First-principles data

- Rb3NbO4 (rubidium niobium oxide) in P2_13, No. 198, (1 1 1) surface plane: DFT-r2SCAN (remark: may be polar) surface energy γ 0.34 J/m2
- B2 CoAl in Pm-3m, No. 221: DFT-r2SCAN current spin polarisation (positive for majority spin) 0.00 %, lowest intraband plasma frequency over all polarization directions 4.24 eV, largest principal plasma frequency 4.24 eV, ρ × λ 19.5 10⁻¹⁶ Ω m², best-axis ρλ product 19.5 10⁻¹⁶ Ω m², resistivity times electron mean free path along the axis where the product is largest 19.5 10⁻¹⁶ Ω m²
- intermetallic MnAu5In in Cm, No. 8: DFT-r2SCAN volume per atom 17.9 Å3/atom
- Nb6AsS7 in P-6, No. 174: DFT-r2SCAN compression modulus 95 GPa
- CaAl12O19 (calcium aluminum oxide) in P6_3/mmc, No. 194: DFT-r2SCAN magnetization M 0.00 μ_B/atom
- BiNbO4 (bismuth niobium oxide) in Cc, No. 9: G₀W₀@r2SCAN (with r2SCAN's spin-orbit coupling added) theoretical smallest direct gap from G0W0 with spin-orbit coupling 4.19 eV, theoretical energy of the minimum direct gap above Eg in G₀W₀ with SO coupling 0.03 eV
- Ti5N4 (titanium nitride) in I4/m, No. 87: DFT-PBEsol shear modulus 148 GPa, Young modulus 370 GPa; vs expt.: TiN0.8 (alloy, Fm-3m): Young's modulus 408 GPa (film, 298 K, approximate composition, 5 um magnetron-sputtered coating on steel, nanoindentation)
- K3NaMgCl6 in R-3c: r2SCAN+rVV10 density ρ 2.23 g/cc, decomposition energy ΔEd (compound minus competing phases) -8 meV atom⁻¹, E_coh per atom 3.51 eV/atom
- TaNb2N3 (tantalum niobium nitride) in P-6m2, No. 187: DFT-r2SCAN density ρ 10.44 g/cc, decomposition energy ΔEd (compound minus competing phases) 13 meV atom⁻¹, E_coh per atom 7.20 eV/atom, DOS(EF) 0.05 per eV per atom
- CaPt2In7 in I4/mmm: DFT-r2SCAN volume per atom 23.2 Å3/atom
- Co2Ge in Pnma: DFT-r2SCAN shear modulus 86 GPa, Young modulus 225 GPa
- Sc2CO in Fd-3m, No. 227, (1 0 0) surface plane: DFT-r2SCAN (remark: on (100), N next to Sc, H to C) E_ads(dissociated NH3, adjacent fragments, r2SCAN) -1.64 eV
- Nb3S4 (niobium sulfide) in P6_3/m, No. 176: r2SCAN+rVV10 compression modulus 99 GPa
- ZnGaSbTe in Pmn2_1, No. 31: DD-r2SCANH with spin-orbit coupling theoretical E_gap 1.33 eV
- intermetallic Pd13Be11Zn2 in Cmmm, No. 65: DFT-PBEsol volume per atom 11.4 Å3/atom
- LiAlSiO4 in I-4, No. 82: DFT-r2SCAN E_f -3.00 eV/atom; vs expt.: LiAlSiO4 (β-eucryptite): formation enthalpy -2115 kJ/mol (298 K)
- intermetallic NaPt in P-6m2, No. 187: DFT-r2SCAN magnetization M 0.00 μ_B/atom
- Cr3Si-type Mo3Al: DFT-PBEsol E_f -0.24 eV/atom
- Ag16Cu8SbO4(PO4)7 in P1: DFT-HSE06 theoretical E_gap 1.39 eV
- LiGa2Al3O8 in P4332: DFT-r2SCAN hole self-trapping energy 0.82 eV, self-trapped hole (STH) level above Ev 2.09 eV
- intermetallic FePd5 in Cmmm, No. 65: DFT-r2SCAN largest atom-resolved magnetic moment 3.59 μB, saturation magnetic polarisation Js 0.70 T, unsigned degree of spin polarisation at EF 66 %, energy gain of the FM state over the most stable alternative spin configuration 72 meV per magnetic atom
- intermetallic NiPdBe in P4/nmm, No. 129, (1 0 3) surface plane: r2SCAN+rVV10 work function 5.06 eV
- InGaO3 (indium gallium oxide) in Pna2_1, No. 33: DFT-HSE06 theoretical minimum direct band gap 3.27 eV, theoretical Eg^SOC 3.27 eV; vs expt.: InGaO3 (β-Ga2O3 type, C2/m): band gap 3.3 eV (approximate)
- Sr4Sb2O in I-42d, No. 122: HSE06 with spin-orbit coupling Eg,dir − Eg (HSE06+SOC) 0.00 eV, HSE06 energy gap without minus with spin-orbit interaction 0.02 eV